DFT results

Compound	System	Functional	Remark	Result
OH-terminated amorphous SiO2 (4.1 OH nm⁻²)	isopropoxodimethylaluminium adsorbed on a full inhibitor layer of bis(dimethylamino)dimethylsilane (bound by SiMe2(NMe2)2 + H* → SiC4H12N* + C2H7N; 2.1 per nm²), lateral cell area: 1.45 nm²	r²SCAN+rVV10	not checked against measurements; one patch of a glass that a learned potential made; the slab has a lower form	E_ads of the molecule (negative = bound) -1.44 eV
normal spinel Al2MgO4	B atom occupying an Al lattice site (BAl)	G0W0@r²SCAN + r²SCAN relaxation energies	the host's gap may be too narrow; the carriers probably lie mostly on the host's atoms; not converged with the cell's size; not checked against measurements	transition level (0/2-) above Ev 7.85 eV